Task: estimate the HSE12s result for monoclinic C₈H₆N₂S₆ in P2₁/c, No. 14.
Answer: theoretical direct gap Eg,dir 1.430 eV